Calculated properties

Compound & Space group & Functional & Result & experiment \\
\hline
TiRuO₄ & Cmmm & DFT-r2SCAN & D_calc 5.59 g cm⁻³; energy above the convex hull of competing phases 62 meV per atom; crystal binding energy relative to isolated atoms 5.92 eV/atom; DOS at the Fermi level 0.10 per eV per atom & - \\
Al₃Si₉O₃N₁₃ & Pm & DFT-r2SCAN & D_calc 3.13 g cm⁻³; crystal binding energy relative to isolated atoms 6.04 eV/atom & - \\
Ga₂SiS & I4̄2d & DFT-r2SCAN & D_calc 3.85 g cm⁻³; energy above the convex hull of competing phases 51 meV per atom; crystal binding energy relative to isolated atoms 3.66 eV/atom & - \\
Ba₃Ti₃O₈ & P1̄ & r²SCAN+U & D_calc 5.72 g cm⁻³; energy above the convex hull of competing phases 23 meV per atom & - \\
Cd₂GaAsS₂ & P3m1 & r²SCAN+rVV10 & D_calc 4.98 g cm⁻³; energy above the convex hull of competing phases 15 meV per atom; crystal binding energy relative to isolated atoms 3.14 eV/atom & - \\
LiBa₂ReH₆ & Fm3̄m & DFT-r2SCAN & D_calc 6.04 g cm⁻³; energy above the convex hull of competing phases 92 meV per atom; crystal binding energy relative to isolated atoms 3.16 eV/atom & - \\
BaBi₃O₄SeI & C2/m & DFT-r2SCAN & D_calc 7.38 g cm⁻³; energy above the convex hull of competing phases 82 meV per atom; crystal binding energy relative to isolated atoms 3.84 eV/atom & - \\
Mg2FeGaAl2O8 & Imm2 & r²SCAN+U & D_calc 4.32 g cm⁻³; energy above the convex hull of competing phases 26 meV per atom & - \\
ReRu₃Si₄ & Im3̄m & DFT-r2SCAN & D_calc 9.99 g cm⁻³; energy above the convex hull of competing phases 53 meV per atom; crystal binding energy relative to isolated atoms 6.17 eV/atom; DOS at the Fermi level 0.35 per eV per atom & - \\
SrWO₄ & Ia3̄d & r²SCAN+U & D_calc 5.45 g cm⁻³; energy above the convex hull of competing phases 145 meV per atom & SrWO4 (scheelite, I41/a): density = 6.354 g/cm³ \\
CrTiVO₆ & Pc & r²SCAN+U & D_calc 4.49 g cm⁻³; energy above the convex hull of competing phases 42 meV per atom & - \\
Cu₄SiAsSe₄ & I4̄ & DFT-PBEsol & D_calc 5.62 g cm⁻³; energy above the convex hull of competing phases 97 meV per atom; DOS at the Fermi level 0.55 per eV per atom & - \\
CrTi₂VO₅N & P1 & DFT-r2SCAN & D_calc 4.80 g cm⁻³; energy above the convex hull of competing phases 57 meV per atom; crystal binding energy relative to isolated atoms 6.28 eV/atom & - \\
ScC & Pmmn & DFT-r2SCAN & D_calc 3.79 g cm⁻³; energy above the convex hull of competing phases 23 meV per atom; crystal binding energy relative to isolated atoms 6.40 eV/atom; DOS at the Fermi level 0.31 per eV per atom & ScC (hexagonal): density = 3.577 g/cm³ (X-ray) \\
Nd₇Mn₉O₂₈ & Pm & r²SCAN+U & D_calc 6.31 g cm⁻³; energy above the convex hull of competing phases 33 meV per atom & - \\
Ta2NbB2 & P4/mbm & DFT-r2SCAN & D_calc 12.57 g cm⁻³; energy above the convex hull of competing phases 4 meV per atom; crystal binding energy relative to isolated atoms 7.67 eV/atom; DOS at the Fermi level 0.24 per eV per atom & - \\
AgNiVO₄ & Pnma & r²SCAN+U & D_calc 5.71 g cm⁻³; energy above the convex hull of competing phases 29 meV per atom & - \\
Hf₂ReRh & Fm3̄m & DFT-r2SCAN & D_calc 15.63 g cm⁻³; energy above the convex hull of competing phases 25 meV per atom; crystal binding energy relative to isolated atoms 7.16 eV/atom; DOS at the Fermi level 0.20 per eV per atom & - \\
MgWC₂ & R3̄m & DFT-r2SCAN & D_calc 8.89 g cm⁻³; crystal binding energy relative to isolated atoms 5.99 eV/atom; DOS at the Fermi level 0.187 per eV per atom & - \\
HfMo₂O₅ & Cmcm & r²SCAN+U & D_calc 6.85 g cm⁻³; energy above the convex hull of competing phases 121 meV per atom & - \\
LiPrO₂ & P2₁/c & DFT-r2SCAN & D_calc 5.87 g cm⁻³; energy above the convex hull of competing phases -7 meV per atom & - \\
Zn₃In₂F₈ & C2/m & r²SCAN+rVV10 & D_calc 4.48 g cm⁻³; energy above the convex hull of competing phases 62 meV per atom; crystal binding energy relative to isolated atoms 3.68 eV/atom & - \\
NaSn2As2 & R-3m & vdW-DF3-opt2 & D_calc 5.24 g cm⁻³; energy above the convex hull of competing phases -25 meV per atom; DOS at the Fermi level 0.34 per eV per atom & - \\
Hg₈Mo₃O₁₃ & P1̄ & r²SCAN+rVV10 & D_calc 8.63 g cm⁻³; energy above the convex hull of competing phases 27 meV per atom; crystal binding energy relative to isolated atoms 3.78 eV/atom & - \\